DFT results

At the HSE06+D3(BJ) level, a neutral Sn monovacancy (V_{Sn}) (site 5 of 5) in CdSn7O8 (Amm2) (32-atom supercell, referenced to the pure elements) (remark: doubtful: it includes the strain energy of another functional's geometry) shows an E_f of 4.2 eV. According to HSE06, a neutral Se monovacancy (V_{Se}) (next to 3 Cd and 1 Mg) in ordered Mg0.5Cd0.5S0.5Se0.5 (Pm) (32-atom supercell, referenced to the pure elements) has an E_f of 3.2 eV. According to OFR2, a neutral Au-on-Mg antisite (Au_{Mg}) (next to 2 Au and 10 Mg) in Mg7Au (Fm-3m) (64-atom supercell, Au-rich conditions) (remark: doubtful: it includes the strain energy of another functional's geometry) has an E_f of -1.1 eV. According to PET-OMat-S+D3(BJ) (machine-learned potential), a neutral Mg monovacancy (V_{Mg}) (next to 3 Se and 1 Te) in ordered Mg0.4Cd0.6Se0.4Te0.6 (Cm) (30-atom supercell, referenced to the pure elements) has an E_f of 3.9 eV. According to r2SCAN+SOC, a neutral Ti monovacancy (V_{Ti}) in Ti4PdS8 (F-43m) (52-atom supercell, referenced to the pure elements) has an E_f of 5.6 eV. At the rev-vdW-DF2 level, a neutral Rh monovacancy (V_{Rh}) (next to 8 Rh and 4 Sn) in WRh6Sn (P4/mmm) (32-atom supercell, referenced to the pure elements) (remark: doubtful: it includes the strain energy of another functional's geometry) shows an E_f of 0.9 eV. According to PET-OMat-S (machine-learned potential), a neutral Hf monovacancy (V_{Hf}) in ordered Hf0.5Ti0.5CoCuAl (P-4m2) (32-atom supercell, referenced to the pure elements) has an E_f of 1.6 eV. At the r²SCAN level, a neutral Ga vacancy (next to 3 As and 1 Sb) in In4Ga3As6Sb (R3m) (42-atom cell, from the pure elements) shows an E_f of 3.3 eV. According to PET-OMAD-S+D3(BJ) (machine-learned potential), a neutral Sb monovacancy (V_{Sb}) (site 1 of 3) in ordered GaAs0.125Sb0.875 (P2) (32-atom supercell, referenced to the pure elements) has an E_f of 2.5 eV. At the MACE-MPA-0 (machine-learned potential) level, a neutral Zn monovacancy (V_{Zn}) (site 1 of 4) in ZnO (R3m) (32-atom supercell, O-rich conditions) shows an E_f of 1.5 eV. According to MACE-MPA-0 (machine-learned potential), a neutral In monovacancy (V_{In}) (site 2 of 2) in ordered In0.25Ga0.25Al0.5N (P3m1) (48-atom supercell, referenced to the pure elements) has an E_f of 4.7 eV. According to PBEsol, a neutral Cd vacancy in MgCd3Zn2O6 (R3) (24-atom cell, from the pure elements) has an E_f of 4.9 eV. According to r²SCAN, a neutral Co-on-Pd antisite (Co_{Pd}) in Co3Pd (P4/mmm) (32-atom supercell, Pd-rich conditions) has an E_f of 0.0 eV. At the r²SCAN level, a neutral Mg monovacancy (V_{Mg}) (6-fold site) in Ba6Mg7 (R-3m) (26-atom supercell, Mg-rich conditions) shows an E_f of 1.1 eV. At the PBEsol level, a neutral Ni monovacancy (V_{Ni}) (site 4 of 5) in Mn3FeNi12 (Cmmm) (32-atom supercell, referenced to the pure elements) shows an E_f of 2.0 eV. According to r2SCAN+SOC, a neutral Pd monovacancy (V_{Pd}) in BaMg4Pd (Pmma) (24-atom supercell, referenced to the pure elements) (remark: doubtful: it includes the strain energy of another functional's geometry) has an E_f of 2.1 eV. According to LDA, the neutral Cu interstitial (Cu_{i}) in VSbO5 (C2/c) (28-atom supercell, referenced to the pure elements) (remark: doubtful: it includes the strain energy of another functional's geometry) has an E_f of 0.0 eV. At the r2SCAN+SOC level, a neutral La vacancy in LaPd4Al (Cmmm) (36-atom cell, from the pure elements) (remark: doubtful: it includes the strain energy of another functional's geometry) shows an E_f of 4.8 eV. At the r2SCAN+SOC level, a neutral Te monovacancy (V_{Te}) (4-fold site) in Sc4AsTe4 (C2/m) (27-atom supercell, referenced to the pure elements) (remark: doubtful: it includes the strain energy of another functional's geometry) shows an E_f of 3.5 eV. According to BLYP, a neutral Hf vacancy (site 2 of 3) in Hf3NbCN2 (Imm2) (35-atom cell, from the pure elements) (remark: doubtful: it includes the strain energy of another functional's geometry) has an E_f of 1.8 eV. According to PBEsol, a neutral Cr vacancy in HfWCr4 (F-43m) (24-atom cell, from the pure elements) has an E_f of 2.7 eV. According to r2SCAN+SOC, a neutral Ga vacancy (5-fold site) in BaPt2Ga2 (P4/nmm) (30-atom cell, from the pure elements) (remark: doubtful: it includes the strain energy of another functional's geometry) has an E_f of 1.7 eV. According to PET-OMat-S (machine-learned potential), a neutral Pt monovacancy (V_{Pt}) in Fe2Pt (Pnma) (24-atom supercell, Fe-rich conditions) has an E_f of 1.9 eV. According to rVV10, a neutral W monovacancy (V_{W}) (next to 4 S and 2 Se) in NbW4S8Se2 (Cm) (30-atom supercell, referenced to the pure elements) has an E_f of 4.9 eV. At the r²SCAN level, a neutral Cl monovacancy (V_{Cl}) (site 2 of 8) in W6PCl17 (Imm2) (24-atom supercell, referenced to the pure elements) (remark: doubtful: it includes the strain energy of another functional's geometry) shows an E_f of 2.9 eV. At the HSE06 level, a neutral Br vacancy in Cs2BrClF2 (I4mm) (30-atom cell, from the pure elements) shows an E_f of 1.1 eV. According to PBEsol, a neutral N-on-Hf antisite (N_{Hf}) in HfMoN2 (P-6m2) (32-atom supercell, referenced to the pure elements) has an E_f of 9.3 eV. At the r2SCAN+rVV10 level, a neutral Ni-on-Pd antisite (Ni_{Pd}) in RhPdNiAl (F-43m) (32-atom supercell, referenced to the pure elements) (remark: doubtful: it includes the strain energy of another functional's geometry) shows an E_f of 0.3 eV. At the LAK level, a neutral Si-on-Ge antisite (Si_{Ge}) in In2GeSiO7 (Cm) (44-atom supercell, referenced to the pure elements) (remark: doubtful: it includes the strain energy of another functional's geometry) shows an E_f of -3.8 eV. According to SOGGA11, a neutral Fe monovacancy (V_{Fe}) (8-fold site) in Ti3Fe4Ga (P4/mmm) (32-atom supercell, referenced to the pure elements) (remark: doubtful: it includes the strain energy of another functional's geometry) has an E_f of 0.3 eV. According to PBEsol, the neutral O interstitial (O_{i}) in VPt14Zn (P4/mmm) (32-atom supercell, referenced to the pure elements) has an E_f of 2.2 eV. According to GAM, a neutral Cu-on-In antisite in CuIn4AlO8 (F-43m) (28-atom cell, from the pure elements) (remark: doubtful: it includes the strain energy of another functional's geometry) has an E_f of 1.4 eV.